rhombohedral La2PaPO4 (#166) by DFT-r2SCAN -> volume per atom 17.3 Å³ per atom
monoclinic TlBiW2O8 (#15) by DFT-r2SCAN -> volume per atom 13.9 Å³ per atom
orthorhombic TlCuHfSe3 (#63) by r2SCAN+rVV10 -> volume per atom 23.2 Å³ per atom
Tm2Ni4InGa (Pmm2) by DFT-PBEsol -> volume per atom 16.0 Å³ per atom